DFT results

| crystal | space group | case | functional | work function [eV] |
|---|---|---|---|---|
| Nb2NiSi2 | Immm, No. 71 | (112) face, spin-paired calculation | r2SCAN meta-GGA | 4.59 |
| BaIrZn3 | Imma, No. 74 | (010) face | r2SCAN+rVV10 | 2.61 |
| PtIn | P6_3/mmc, No. 194 | (11-20) face | r2SCAN meta-GGA | 4.39 |
| cubic Nb3Sn | - | (210) face | r2SCAN meta-GGA | 4.10 |